compound; case; method; remark; result
α-cristobalite SiO2(101) with 2.4 OSiMe3 and 2.4 OH per nm²; "Cl atom (bonded to Nb; Cl-Nb 2.27 Å) of intact adsorbed NbCl5, coverage 0.61 per nm²"; HSE06 ΔSCF on r2SCAN+rVV10 geometries; "not checked against measurements; one of several forms of this termination"; core-level Cl 2p3/2 binding-energy shift (relative to Cl bonded to Nb in gaseous NbCl5, a mean over 5 such atoms) -1.24 eV
Al₂O₃(0001) (α phase, clean surface); Cl atom (bonded to Al of the surface) of reacted WCl6 (split into Cl5OW (with O from the slab, on Al) and Cl (on Al)), areal coverage of 0.73 per square nanometer; PBEsol ΔSCF on r2SCAN+rVV10 geometries; "not checked against measurements; other products may be lower"; core-level Cl 2p3/2 binding-energy shift (relative to Cl bonded to W in gaseous WCl6) -1.76 eV
Ir(111) surface with a 1/4 ML (2×2) oxygen overlayer in fcc hollow sites; "Cl atom (bonded to W; Cl-W 2.26 Å) of intact adsorbed WOCl4, areal coverage of 0.98 per square nanometer"; PBEsol ΔSCF on r2SCAN+rVV10 geometries; "not checked against measurements; partly dissociated, with a bond stretched by over 18%; at best metastable, as a reacted form is lower; a bond of the surface opens"; core-level Cl 2p3/2 binding-energy shift (relative to Cl bonded to W in gaseous WOCl4, after adding the adsorbate-free surface's work function) -2.04 eV
clean monoclinic HfO₂(001) slab; Cl atom (bonded to Si, and to Hf of the surface) of intact adsorbed SiMe3Cl, areal coverage of 0.95 per square nanometer; HSE06 ΔSCF on r2SCAN+rVV10 geometries; "not checked against measurements; the surface is metastable, as it has a lower form; at best metastable, as a reacted form is lower; a bond of the surface opens"; core-level Cl 2p3/2 binding-energy shift (relative to Cl bonded to Si in gaseous SiMe3Cl) 1.04 eV